Computed values

Q: What does r²SCAN+rVV10 give for AlEt3 adsorbed on GaN(0001), with NH2 on three in four of the top Ga atoms and NH3 on the rest (coverage 0.95 per nm², intact) (remark: the slab has an unscreened polarization field)?
A: The adsorption-induced deformation energy of the surface is 0.40 eV, the energy cost of distorting the adsorbate from its free geometry to its adsorbed geometry is 0.63 eV, the ΔE<sub>int</sub> of the deformed adsorbate and slab is -2.23 eV and the nonlocal correlation contribution to the adsorption energy (dispersion) is -0.52 eV.

Q: What does r²SCAN+rVV10 give for EtOH adsorbed on hydroxylated monoclinic ZrO2(-111), with 2.3 terminal OH, 2.3 bridging OH and 2.3 H2O per nm² (coverage 0.75 per nm², intact)?
A: The adsorption-induced deformation energy of the surface is 0.16 eV, the energy cost of distorting the adsorbate from its free geometry to its adsorbed geometry is 0.05 eV, the ΔE<sub>int</sub> of the deformed adsorbate and slab is -1.43 eV and the nonlocal correlation contribution to the adsorption energy (dispersion) is -0.26 eV.

Task: estimate the r²SCAN+rVV10 result for SiHMe3 adsorbed on amorphous Al2O3 with 7.2 F per nm² (coverage 0.90 per nm², intact) (remark: one small patch, and a learned potential made the glass; the surface is metastable, as it has a lower form).
Answer: adsorption-induced deformation energy of the surface 0.22 eV, energy cost of distorting the adsorbate from its free geometry to its adsorbed geometry 0.11 eV, ΔE<sub>int</sub> of the deformed adsorbate and slab -1.24 eV and nonlocal correlation contribution to the adsorption energy (dispersion) -0.26 eV

Q: What does r²SCAN+rVV10 give for MoO<sub>2</sub>Cl<sub>2</sub> adsorbed on bare tetragonal SrTiO<sub>3</sub>(001) with TiO<sub>2</sub> termination (coverage 0.83 per nm², intact) (remark: the real surface's reconstruction is left out; at best metastable, as a reacted form is lower in r2SCAN+rVV10)?
A: The adsorption-induced deformation energy of the surface is 1.80 eV, the energy cost of distorting the adsorbate from its free geometry to its adsorbed geometry is 2.37 eV, the ΔE<sub>int</sub> of the deformed adsorbate and slab is -6.88 eV, the nonlocal correlation contribution to the adsorption energy (dispersion) is -0.42 eV, the adsorption ΔZPE is 0.04 eV and the highest harmonic ν̃ of the adsorbate is 1012 cm^-1.